yttrium at the (10-11)[1-210] symmetric tilt grain boundary in hcp ruthenium, most energetically favourable site, 1 impurity atom per 0.66 nm²; r2SCAN; distance from the Y solute to the nearest Ru atom 2.69 Å; Bader charge on the Y solute atom 1.50 e; Voronoi volume VV of solute Y 15.6 Å³